Crystal	Space group	lab value	Theory	Remark	Elastic Debye temperature [K]
Mg5S4Se	C2/m	-	DFT-PBEsol	-	521.0
NiAgAl	Cmcm	-	DFT (r2SCAN)	doubtful: it relaxed to a cell whose proportions differ from the given one's by over 8%	314.6
Ta$_2$RhPd	P4/mmm	-	DFT-PBEsol	-	327.9
ZnGaAlSeS2Te	P1	-	HISS	-	295.6
TaB$_2$	Pmmn	TaB2 (P6/mmm): Debye temperature = 452 K (calorimetric, low-temperature heat capacity)	rev-vdW-DF2	-	572.9
CsScCdI$_6$	P312	-	hybrid DFT (HSE06)	-	91.13
Hf$_3$TiCN$_3$	Immm	-	DFT-PBEsol	-	584.2
SrZn$_2$GaSn	Imm2	-	DFT (r2SCAN)	-	280.4